{"compound": "Fe_1 on Cu(110)", "method": "r²SCAN+rVV10", "remark": "this method missed its lab check on barriers; the adatom is metastable, as it's lower once it enters or rearranges the surface; a lower route may have been missed", "activation energy for adatom exchange with a surface atom [eV]": 0.425}